Simulation summary

According to PET-MAD-S 1.6 (machine-learned potential), AlGa2N3 [P3m1] (uniaxial strain ∥ [0001]: +3%) has an elastic strain energy of 11.87 meV/atom and a uniaxial stress (+ tensile, − compressive) of 11.46 GPa.
At the PET-OMAD-S (machine-learned potential) level, ordered In0.5Al0.5Sb [R3m] ((0001) in-plane biaxial strain of +1.5%) shows an elastic strain energy of 4.395 meV/atom and a direction-averaged in-plane stress σ_ip (positive for tension) of 1.474 GPa.
At the CHGNet 0.3.0 (machine-learned potential) level, ilmenite-type LiNbO3 [R-3] (-1% biaxial strain in the (11-20) plane) shows an elastic strain energy of 0.723 meV/atom and a direction-averaged in-plane stress σ_ip (positive for tension) of -0.992 GPa.
At the r2SCAN level, ordered Rb0.5K2.5P [P3m1] ((0001) in-plane biaxial strain of -1.5%) shows an elastic strain energy of 2.079 meV/atom and a direction-averaged in-plane stress σ_ip (positive for tension) of -0.638 GPa.